Simulation summary

CaMgC<sub>2</sub>N<sub>4</sub> [P2/m, no. 10] was studied in DFT-LDA (remark: doubtful: it includes the strain energy of another functional's geometry), where its enthalpy of mixing ΔH<sub>mix</sub> from the R-3m end members MgCN<sub>2</sub> and CaCN<sub>2</sub> equals 22.55 meV/atom.